DFT results

We ran BEEF-vdW on rev-vdW-DF2 geometries on an ordered monolayer of the alcohol C18H38O (R-OH → RO* + H*, R = octadecyl, H* on a surface anion) on pristine (0001) face of the α polymorph of Al2O3 (surface density 2.56 molecules per nm², 1 in each cell) (remark: not checked against measurements) and found that its monolayer formation energy per molecule from the uncoated substrate and the vapor (negative values favorable) is -2.68 eV.

When an ordered monolayer of the carboxylic acid C19H38O2 (R-COOH → RCOO* + ½ H2, R = octadecyl) on (111) face of bare copper (surface density 5.21 molecules per nm², 2 in each cell) is calculated with rev-vdW-DF2 (remark: not checked against measurements), the monolayer formation energy per molecule from the uncoated substrate and the vapor (negative values favorable) is -2.08 eV, the reaction energy per unit area relative to the uncoated surface and gas-phase molecules (negative = favorable) is -10.8 eV/nm² and the substrate work function before coating is 5.07 eV.

When an ordered monolayer of the sulfonic acid C12H26O3S (R-SO3H → RSO3* + H*, R = dodecyl, H* on a surface anion) on anatase-type TiO2 with a clean exposed (101) plane (surface density 5.17 molecules per nm², 2 in each cell) is calculated with BEEF-vdW on rev-vdW-DF2 geometries (remark: not checked against measurements), the monolayer formation energy per molecule from the uncoated substrate and the vapor (negative values favorable) is -1.67 eV.

We ran r2SCAN+rVV10 on rev-vdW-DF2 geometries on an ordered monolayer of the aminosilane C16H37NSi (O-H* + R-SiMe2(NMe2) → O-SiMe2R* + HNMe2, R = dodecyl) on hydroxylated α-quartz SiO2(0001) (9.7 geminal silanols/nm²) (surface density 2.44 molecules per nm², 2 in each cell) (remark: not checked against measurements) and found that its monolayer formation energy per molecule from the uncoated substrate and the vapor (negative values favorable) is -1.32 eV.

We ran BEEF-vdW on rev-vdW-DF2 geometries on an ordered monolayer of the amine C12H27N (R-NH2 → RNH2*, R = dodecyl) on (-111) face of bare monoclinic HfO2 (surface density 4.58 molecules per nm², 2 in each cell) (remark: not checked against measurements) and found that its monolayer formation energy per molecule from the uncoated substrate and the vapor (negative values favorable) is -1.20 eV.

We ran r2SCAN+rVV10 on rev-vdW-DF2 geometries on an ordered monolayer of the carboxylic acid C5H10O2 (R-COOH → RCOO* + ½ H2, R = butyl) on (110) face of bare molybdenum (surface density 4.77 molecules per nm², 1 in each cell) (remark: not checked against measurements; a carboxylate has bent over, and binds through its carbon too) and found that its monolayer formation energy per molecule from the uncoated substrate and the vapor (negative values favorable) is -2.70 eV.

We ran r2SCAN+rVV10 on rev-vdW-DF2 geometries on an ordered monolayer of the thiol C11H24S (R-SH → RS* + ½ H2, R = undecyl) on (110) face of bare tungsten (surface density 4.72 molecules per nm², 1 in each cell) (remark: not checked against measurements) and found that its monolayer formation energy per molecule from the uncoated substrate and the vapor (negative values favorable) is -3.39 eV and its substrate work function before coating is 5.02 eV.

When an ordered monolayer of the alkyne C20H38 (R-C≡CH → RCC* + ½ H2, R = octadecyl) on bare Ru(0001) (5.29 molecules per nm², 1 per cell) is calculated with optB88-vdW on rev-vdW-DF2 geometries (remark: not checked against measurements), the monolayer formation energy per molecule from the uncoated substrate and the vapor (negative values favorable) is -4.24 eV.